Simulation summary

| Crystal | Symmetry | Method | Principal EFG component V_zz at the Y site [×10²¹ V/m²] | Asymmetry parameter of the electric field gradient at Y |
|---|---|---|---|---|
| YCo6P4 | P-6m2, #187 | DFT-r2SCAN | -4.36 | 0.05 |